AlGa4InAs6 [P3m1] was studied in HSE06@PBE, where its calculated band gap equals 0.99 eV.

Within PBE+D3(BJ), TiZrS4 [P-3m1] (+1% biaxial strain parallel to (0001)) (remark: doubtful: the gap is so narrow that the bands may be crossed or inverted) is found to have a calculated band gap of 0.08 eV.

Sb6TeSe5 [P3m1] was studied in DFT-PBEsol (remark: doubtful: the gap is so narrow that the bands may be crossed or inverted), where its calculated band gap equals 0.03 eV.

Hg2ClI [I4mm] was studied in GLLB-SC, where its calculated band gap equals 2.92 eV.

CSiO4 [Imm2] was studied in PBEsol+U, where its calculated band gap equals 5.52 eV.

Within DFT-PBE, MoW2HfN4 [P-3m1] (-1.2% biaxial strain parallel to (11-20)) is found to have a calculated band gap of 0.00 eV.

A sheet of SnSe was studied in DFT-PBEsol, where its calculated band gap equals 0.72 eV.

Within DFT-PBE, Cu12Sn2SiGe [Fmm2] (-1% biaxial strain in the (010) plane) is found to have a calculated band gap of 0.00 eV.